Q: What does HSE06 give for the tetragonal MgSc$_2$Fe(110) surface (P4/mmm) (11.0-Å-thick slab) (remark: doubtful: it includes the strain energy of another functional's geometry)?
A: The surface energy γ is 1.7 J m⁻².

Q: What does HSE06 give for the orthorhombic BaSrMgAs$_2$(100) surface (Cmc2$_1$) (6.8-Å-thick slab)?
A: The surface energy γ is 0.9 J m⁻².